compound & space group & system & experiment & method & result \\
\hline
RbAuC2 & P4/mmm & - & - & HSE06+BSE & binding energy E_bind of the lowest momentum-direct exciton 0.925 eV; lowest bright exciton energy 2.531 eV \\
K2RbBiF6 & R3 & +2% biaxial strain in the (11-20) plane & - & HSE06+BSE & binding energy E_bind of the lowest momentum-direct exciton 2.080 eV; lowest bright exciton energy 4.192 eV; index of refraction n at a wavelength of 589 nm accounting for electron-hole attraction 1.609 \\
Li2TaNbO6 & Amm2 & -0.5% biaxial strain in the (001) plane & - & HSE06+BSE & binding energy E_bind of the lowest momentum-direct exciton 1.604 eV; lowest bright exciton energy 3.808 eV; index of refraction n at a wavelength of 589 nm accounting for electron-hole attraction 1.955 \\
tetragonal Zr2SrCa2O7 & I4/mmm & - & - & HSE06+BSE & binding energy E_bind of the lowest momentum-direct exciton 0.457 eV; index of refraction n at a wavelength of 589 nm accounting for electron-hole attraction 2.037 \\
orthorhombic strontium carbonate & Imm2 & - & SrCO3 (Pnma): refractive index = 1.61 (at 589 nm) & HSE06+BSE & binding energy E_bind of the lowest momentum-direct exciton 2.830 eV; index of refraction n at a wavelength of 589 nm accounting for electron-hole attraction 1.746 \\
Cs2SeBr6 & Fm-3m & - & - & HSE06+BSE & binding energy E_bind of the lowest momentum-direct exciton 1.021 eV; lowest bright exciton energy 1.901 eV \\
SrPbF6 & Fm-3m & on the lattice of SrThF6 & - & HSE06+BSE & binding energy E_bind of the lowest momentum-direct exciton 3.508 eV; lowest bright exciton energy 2.703 eV \\
orthorhombic SiSSe & Ima2 & at 2 GPa & - & G0W0+BSE & binding energy E_bind of the lowest momentum-direct exciton 0.608 eV; index of refraction n at a wavelength of 589 nm accounting for electron-hole attraction 2.261 \\